Computed values

HfSi [Pnma], V_Hf-O_i by GGA-PBEsol (remark: not checked against measurements) → E_f − E_f,min for O sites, Hf-rich limit bounded by zero native defect formation energy 6.34 eV, E_f − E_f,min for O sites, Si-rich limit bounded by zero native defect formation energy 0.00 eV, ΔEf relative to the most stable O site (midpoint chemical potentials) 2.56 eV